Computed values

With BLYP, we obtain for Zr replacing Ta in L12 TaRh3 (1 of 8 replaced) a near-Fermi-level density of states (DOS, window half-width ≈ 0.4 eV) of 0.665 states/eV per atom.
With DFT (r2SCAN), we obtain for a (1 1 0)-oriented tetragonal RuPt surface (space group #123) (5.7 Å thick) a γ_surf of 2.58 J/m2.
With EV93, we obtain for As substituting for Se in MgAl2Se4 (space group I-4) (1 in 20) a total spin magnetic moment of the cell of 0.993 Bohr magnetons and a largest local spin magnetic moment μ_spin of 0.376 Bohr magnetons.
With hybrid DFT (HSE06), we obtain for tetragonal K2Na2SeTe (space group #99) an a-axis lattice constant of 4.897 Å and a c lattice constant of 8.035 Å.
Calculations on Cd4Se3S (space group Amm2) with MACE-MPA-0 (machine-learned potential) yield a volume of 30.6 Å³/atom.
With DFT (r2SCAN), we obtain for a (10-10)-oriented hexagonal Sc2Co3Si surface (space group #194) (4.3 Å thick) (remark: doubtful) an E_vac − E_F of 3.45 eV.
With TASK, we obtain for TiPt (space group P4/mmm) a near-Fermi-level density of states (DOS, window half-width ≈ 0.4 eV) of 0.894 states/eV per atom.
Calculations on the (010) surface of SrZrSe3 (space group Pnma) (7.9 Å film) with hybrid DFT (HSE06) yield an EA of 3.70 eV.